Computed values

compound  symmetry  case  method  remark  result  observed
GaAsP2  Cm  -  PBE+D3(BJ)  -  volume 19 Å³/atom  -
LaBiAl2O6  I-42m  neutral La vacancy, 40-atom cell  GGA-PBEsol  doubtful: the moment doesn't fit the electron count, so bands are partly filled on this k-mesh  net spin moment of the cell 2.854 μB; largest spin moment on one atom 0.154 μB  -
Te3Se5  Pm-3m  -  GGA-PBE  -  density of states within about 0.4 eV of the Fermi level 0.546 states/eV per atom  -
trigonal K₂BiAsSnS₆  P3, no. 143  -  HSE06@PBE  -  calculated band gap 2.1 eV  -
trigonal Mg₂PCl  P3m1, no. 156  (11-20) face, 5.9 Å thick layer  TPSS  -  electron affinity 3.6 eV  -
monoclinic As₂SSeBr₂  P2₁/m, no. 11  -  PBE+D3(BJ)  -  volume 24 Å³/atom  -
dhcp cobalt  -  -  RPBE  -  net magnetic moment 1.6 μB/atom  Co (close-packed): saturation moment per atom 1.7 μB
monoclinic Al₄GaInN₆  Cm, no. 8  -  GGA-PBEsol  -  density 4.587 g/cm³; mean distance to the nearest neighbour 1.914 Å; lattice constant a 11.71 Å; lattice constant b 3.185 Å; lattice constant c 7.563 Å; β of the conventional cell 104.9 °  -
trigonal Ge₂SiC  P3m1, no. 156  (11-20) face, 5.2 Å thick layer  GGA-PBE  doubtful  work function 4.8 eV  -
orthorhombic W₂VSi₆  Immm, no. 71  (001) face, 19.0 Å thick layer  GGA-PBE  -  density of states within about 0.2 eV of the Fermi level 0.435 states/eV per atom  -
monoclinic Cu₃Co  C2/c, no. 15  (001) face, 3.5 Å thick layer  GGA-PBEsol  -  surface energy 2.1 J/m2  -
cubic ordered Sn₀.₇₅Si₀.₂₅C  P-43m, no. 215  -  PBE+D3(BJ)  doubtful: it includes the strain energy of another functional's geometry  formation energy 0.5 eV/atom  -